Calculations on the aqueous cleavage of the Si-H bond of Si(OSiH3)3-H (a cluster model of silicon's native oxide) by water (helped by H3PO4) (3 additional explicit H₂O, etchant at 1 mol L⁻¹, associative reaction path) with r2SCAN-D4/SMD//B3LYP-D4 (remark: this method missed its lab check; the change with temperature is unreliable) yield a base-10 logarithm of the per-bond Eyring rate in s⁻¹ at 80 °C and an etchant concentration of 1 mol L⁻¹ of -2.2 and a base-10 logarithm of the per-bond Eyring rate in s⁻¹ at 160 °C and an etchant concentration of 1 mol L⁻¹ of -1.4. Calculations on a C atom (in C16H41N4Nb; bonded to 2 H, N and C; C-N 1.50 Å, C-C 1.51 Å) of reacted Nb(NtBu)(NEt2)3 (turned into C16H41N4Nb (with H2 from the slab, on O)) on α-cristobalite SiO2(101) with 4.9 single silanols per nm² (coverage 0.61 per nm²) with r2SCAN+rVV10 (remark: other products may be lower) yield a smallest bonded C–H distance of 1.08 Å, a longest C–H bond of 1.09 Å and a vertical position with respect to the top non-H surface atom prior to adsorption of 1.2 Å. Calculations on the removal of one iodine atom from an isolated CHFI molecule to leave CHF with r2SCAN-D4//ωB97X-D3(BJ) (remark: not checked against measurements) yield a bond dissociation energy at 0 K of 2.43 eV. With rev-vdW-DF2, we obtain for Al(CH3) adsorbed on the Al-terminated (110) surface of γ-TiAl (remark: this method missed its lab check) an E_f [reference phases: Al(s), CH4(g), H2(g)] of -0.28 eV. Calculations on the gas-phase reaction MoCl5 + SiF(OH)(OSiH3)2 → Mo(OSiF(OSiH3)2)Cl4 + HCl (second reactant: a molecular model of a silanol beside a fluoride; surface modeled: silica) with transition-state theory with Eckart tunneling on ωB97M-V//ωB97X-D3(BJ) (remark: not checked against measurements) yield a base-10 logarithm of the high-pressure-limit probability of reaction per collision at 100 °C of -8.6, a base-10 logarithm of the high-pressure-limit probability of reaction per collision at 200 °C of -8.4, a base-10 logarithm of the high-pressure-limit probability of reaction per collision at 300 °C of -8.3 and a base-10 logarithm of the high-pressure-limit probability of reaction per collision at 400 °C of -8.2. With LAK ΔSCF on r2SCAN geometries, we obtain for the nearest metal to an H on metal at interstitial H (charge -1) in amorphous indium zinc oxide with an atomic In:Zn ratio of 1:5 (remark: not checked against measurements; a learned potential made the glass; without the cell's charged background, about 0.2 eV higher per unit of positive charge; most sites probably have a lower form) a mean Zn 2p core-level binding-energy shift over 8 Zn sites (relative to the Zn mean in the defect-free film) of 0.13 eV, a lower end of the range of Zn 2p binding-energy shifts ΔEb at 8 Zn sites (zero at the Zn mean of the film without defects) of -0.44 eV and a Zn 2p BE shift vs. the defect-free film's Zn mean (highest of 8 sites occupied by Zn) of 0.72 eV. Calculations on an In atom (bonded to 6 O at 2.12 to 2.30 Å) in amorphous In-Ga-Zn-O (In:Ga:Zn = 10:1:1) (undefected host, quenched structure no. 3) with DFT (r2SCAN) (remark: such values missed their lab check, which had only other elements; a learned potential made the glass) yield a ¹¹⁵In NQCC (C_Q) of -141 MHz and a quadrupolar asymmetry parameter ηQ of 0.42. Calculations on the gas-phase dissociative electron attachment e⁻ + CoCp(CO)(NH3) → CoCp(CO)⁻ + NH3 with ωB97M-V//ωB97X-D3(BJ) (remark: not checked against measurements; a ground state's spin is unsure; spin-contaminated) yield a thermochemical threshold at 0 K of -0.29 eV.